| crystal | system | method | remark | quadrupole coupling C_Q of ⁷¹Ga [MHz] | field-gradient asymmetry η |
|---|---|---|---|---|---|
| a-InGaZnO₄ (low density, 4.75 g/cc) | Ga atom (neighbours O at 1.83, 1.85 and 1.86 Å; H at 1.69 Å; nearest metal In at 2.97 Å; 1.69 Å from the defect) at an O vacancy holding two H (charge +2; as one H on metal and a hydroxyl; the missing O was bonded to 2 In, 1 Ga and 1 Zn; nearest metals Ga at 1.9 Å, In at 2.2 Å, In at 2.6 Å, Zn at 2.6 Å and Zn at 3.5 Å) | r²SCAN | such values missed their lab check; a learned potential made the glass | 15.4 | 0.21 |